Computed values

copper gallium selenide (CuGaSe$_2$) (#156)
functional: MS-PBEl
heat of formation: -0.3 eV per atom
expt.: CuGaSe2 (I-42d): formation enthalpy -316.6 kJ/mol

Al6AsP3Sb2 (P1)
functional: r2SCAN meta-GGA
heat of formation: -0.5 eV per atom

Co$_4$Nb$_3$TaSi$_4$ (#215)
functional: HSE06 hybrid DFT
heat of formation: -0.5 eV per atom

HfLi$_2$RbCsSe$_4$ (#3)
functional: optB86b-vdW
remark: doubtful: it includes the strain energy of another functional's geometry
heat of formation: -1.4 eV per atom

wurtzite mercuric sulfide
functional: TM
remark: doubtful: it includes the strain energy of another functional's geometry
heat of formation: -0.1 eV per atom
expt.: HgS (α (cinnabar), P3121): formation enthalpy -58.2 kJ/mol (298 K)

BiNaTe$_2$ (#160)
functional: PET-MAD-S 1.6 (machine-learned potential)
heat of formation: -0.6 eV per atom

Ba$_2$NCl (#166)
functional: DFT (PBEsol)
heat of formation: -1.4 eV per atom

GaZnZr$_2$ (#123)
functional: MACE-MPA-0 (machine-learned potential)
heat of formation: -0.4 eV per atom

BaSrCa2O2S2 (P3m1)
functional: r2SCAN meta-GGA
heat of formation: -2.6 eV per atom

LiScAuGa (F-43m)
functional: PET-MAD-S 1.6 (machine-learned potential)
heat of formation: -0.6 eV per atom

NbTiO$_4$ (#65)
functional: HSE06 hybrid DFT
remark: doubtful: the run may have ended in a false, metastable or unconverged electronic or spin state
heat of formation: -2.9 eV per atom

Ca$_3$BN$_3$ (#123)
functional: DFT-LDA
remark: doubtful: it includes the strain energy of another functional's geometry
heat of formation: -1.3 eV per atom